First-principles data

HSE06+D3(BJ)//r2SCAN+rVV10 predicts that monolayer WS2 under 1.5% of biaxial tension (remark: a thin slab's edges, which may be those of its other face) has a valence band maximum relative to the vacuum level of -6.06 eV and a conduction band minimum relative to the vacuum level of -4.08 eV.